Crystal	Space group	Case	Functional	Result
AgGePSe	R3m	-	DFT-r2SCAN	density of states within about 0.2 eV of the Fermi energy 0.130 states/eV per atom
Zr5Co	P4/mmm	keeping the Ti5Co lattice	LDA (VWN)	density of states within about 0.2 eV of the Fermi energy 0.897 states/eV per atom
RuRhInSn	F-43m	-	optB88-vdW	density of states within about 0.2 eV of the Fermi energy 0.583 states/eV per atom; ⟨v_F⟩ 3.309 10⁵ m/s; VRH shear modulus G 39.58 GPa; Hill Young's modulus E_H 108.8 GPa; single-crystal elastic constant C11 189.1 GPa; single-crystal elastic constant C12 122.5 GPa
CuZr2N	R-3m	-	DFT-PBEsol	density of states within about 0.2 eV of the Fermi energy 0.383 states/eV per atom; ⟨v_F⟩ 3.875 10⁵ m/s; VRH shear modulus G 86.64 GPa; Hill Young's modulus E_H 219.4 GPa; single-crystal elastic constant C11 305.9 GPa; single-crystal elastic constant C12 92.53 GPa